According to DFT-r2SCAN, a randomly substituted solid solution of Ni3Ge0.5Ga0.5 in Pm-3m, No. 221 has an average nearest-neighbor distance d(Ni–Ge) of 2.50 Å and an average nearest-neighbor distance d(Ni–Ga) of 2.50 Å.
According to r²SCAN+rVV10, the (001) surface of BaIrSi in P4/nmm (ending in Ba over Si) has a work function φ of 2.7 eV.
According to DFT-r2SCAN, the (100) surface of Ba2Nb2O7 in Cmc21 (ending in Ba2Nb2O7 over Ba2Nb2O7, from the bulk band edges) has an ionization potential (IP) of 5.5 eV.
According to r²SCAN+rVV10, the (0 1 0) surface of CHgN2 in P21/c, No. 14 (outermost layer CN2, subsurface Hg, from the bulk band edges) has an E_vac − E_CBM of 4.5 eV.
At the DFT-r2SCAN level, a randomly substituted solid solution of CoRhMnAl in Fm-3m, No. 225 shows a ΔH_mix of 17.1 meV atom⁻¹, a regular-solution interaction parameter of 0.137 eV per shared site, a net spin magnetization of 1.10 μB/atom, a volumetric mass density of 8.04 g cm⁻³ and a relative excess volume V^E/V_Vegard of 1.3 %.
At the DFT-r2SCAN level, a pair made of C incorporated on the Si sublattice and the O interstitial in beta-N4Si3 (remark: C_Si–O_i(+2) can rearrange into a lower defect; C_Si–O_i can rearrange into a lower defect; the host may rearrange around C_Si–O_i(+2)) shows a metastable charge-state transition level (2+/1+) referenced to the VBM of -0.29 eV.
At the DFT-r2SCAN level, the (1 0 1) surface of Fe2LuSi2 in I4/mmm, No. 139 (outermost layer a half layer of Lu, subsurface Fe) shows a Lu surface-atom displacement along the outward normal, referenced to the slab center of -0.29 Å.
At the DFT-r2SCAN level, the (0 2 1) surface of Ag3BaSr in Cmcm, No. 63 (outermost layer BaAg, subsurface Ag) shows a surface energy σ of 0.7 J/m2.